When a sheet of Sn2PtS6 [C2/m] (1 layer) is calculated with LDA (remark: doubtful: it includes the strain energy of another functional's geometry), the E_f is -0.5 eV/atom.